Simulation summary

PBEsol predicts that the neutral magnesium vacancy (Vac_Mg) (6-fold site) in MgV2O4 (R3m) (28-atom host supercell, chemical potentials taken from the elemental phases) has a defect formation energy of 2.7 eV. HSE06 gives the (10-10) surface of ZrNi2Sn (P63/mmc) (11.0 Å film) a work function of 3.6 eV. r2SCAN predicts that a substitutional gold impurity at the copper site (AuCu) (site 1 of 3) in Ca2Cu4Ga3Si (P-4m2) (x_Au = 12.5%) has a unit-cell parameter a of 4.133 angstrom, a c-axis lattice parameter of 10.16 angstrom, an average distance from the dopant site to its 4 nearest neighbors of 2.558 angstrom and a ΔV_atom/V_atom of 1.724 %. PET-OMat-S (machine-learned potential) gives Ta3C2 (R-3c) a C44 of 144.8 GPa, a VRH Poisson's ratio of 0.297, a longitudinal wave velocity of the polycrystalline aggregate of 5.530 km/s, a v_t (polycrystal) of 2.971 km/s and a θ_D^el of 420.6 K. PBEsol gives a substitutional gallium impurity at the tin site (GaSn) in CaMn2SnO6 (R3) (1 in every 4 substituted) a cell spin magnetic moment of 31 μB and a maximum local spin moment of 3.583 μB. HSE12s gives a substitutional vanadium impurity at the cadmium site in cadmium cyanamide (CdCN2) (R-3m) (x_V = 6.25%) a computed max. energy gap near E_F of 2.839 eV, a computed E_LUMO − E_HOMO of 2.839 eV, a cell spin magnetic moment of 3 μB and a maximum local spin moment of 2.679 μB. LDA gives a sheet of WSnS4 (Pmmn) (3 layers) a work function of 6.1 eV. r2SCAN+rVV10 gives the (110) surface of Cs2Pt2NiSe4 (Fmmm) (11.3 Å film) a surface energy per unit area of 1.0 J m-2. PBEsol+DMFT predicts that a (10-11)-oriented Nb2V3Mo2 surface (R-3m) (3.7 Å thick film) has a computed bandgap of 0.0 eV. r2SCAN+rVV10 gives the neutral scandium vacancy (VSc) in Sc3Ru3Ge2Si (P-62m) (27-atom host supercell, chemical potentials taken from the elemental phases) a defect formation energy of 4.1 eV. PET-MAD-S 1.6 (machine-learned potential) predicts that Ti3Cu3S8 (R-3m) has a volume of 18 Å3/atom. BLYP+D3 predicts that neutral antisite cadmium on the gallium sublattice (CdGa) in CdGa2SiO6 (P-3m1) (calculated in a cell of 40 atoms) (remark: doubtful) has a cell spin magnetic moment of 0.000 μB and a maximum local spin moment of 0.000 μB. PBEsol gives the neutral silicon vacancy (VSi) (site 8 of 11) in SnSi11 (Pm) (calculated in a cell of 24 atoms) (remark: doubtful) a cell spin magnetic moment of 0.241 μB and a maximum local spin moment of 0.026 μB. vdW-DF2 predicts that a (010)-oriented TiCoSi surface (P21/m) (5.5 Å thick film) (remark: doubtful: it includes the strain energy of another functional's geometry) has a surface energy per unit area of 2.2 J m-2. HSE06 predicts that Cd substituting for Sn in Sr2Pt4Ga3Sn (P-4m2) (1 in 4) has a DOS near E_F (about ±0.4 eV) of 0.398 states/eV per atom. r2SCAN+rVV10 gives the (110) surface of V3Cr5 (P4/mmm) (10.1 Å film) a DOS near E_F (about ±0.2 eV) of 0.845 states/eV per atom. PET-OMat-S (machine-learned potential) predicts that CoRuCuAl3 (I4/mmm) has a v_t (polycrystal) of 3.581 km/s and a θ_D^el of 507.2 K. LDA gives CsZn4PAs2 (P4/mmm) a DOS near E_F (about ±0.4 eV) of 0.092 states/eV per atom. MACE-MPA-0 (machine-learned potential) gives neutral antisite selenium on the silver sublattice (SeAg) in Ag4SnSe5 (I4/m) (40-atom host supercell, chemical potentials taken from the elemental phases) a defect formation energy of 0.3 eV. r2SCAN predicts that a (0001)-oriented MgAg3 surface (P63/mmc) (7.1 Å thick film) has a work function of 4.2 eV. PBEsol gives the (100) surface of Au4GaSnSb2 (I4/mmm) (5.6 Å film) a work function of 4.5 eV. r2SCAN+rVV10 predicts that a substitutional tungsten impurity at the niobium site (WNb) in Zr2NbSi2 (P4/mbm) (1 in every 6 substituted) has a DOS near E_F (about ±0.4 eV) of 0.415 states/eV per atom. PBEsol gives a substitutional indium impurity at the cadmium site (InCd) (site 5 of 5) in Cd5Zn5S8Te2 (P1) (1 in every 10 substituted) (remark: doubtful: it relaxed to a cell whose proportions differ from the given one's by over 8%) a substitution energy of 1.0 eV. PBEsol predicts that a (110)-oriented Ti2MoNi surface (P4/mmm) (6.6 Å thick film) has a surface energy per unit area of 2.4 J m-2.